Crystal	System	Method	Remark	Atoms-in-molecules (AIM) charge on Hf in the ground state [e]	net Bader charge of the core-ionized hafnium atom, core-hole charge included [e]
amorphous HfO2 with 6.7 F per nm²	surface Hf atom (bonded to 5 O and F, and to F of the adsorbate; 3.2 Å below the adsorbate-free surface's top heavy atom) beside reacted F2 (split into 2 × F (on Hf)), coverage 0.84 per nm²	r2SCAN on r2SCAN+rVV10 geometries	one small patch, and a learned potential made the glass; the surface is metastable, as it has a lower form; other products may be lower	2.70	2.87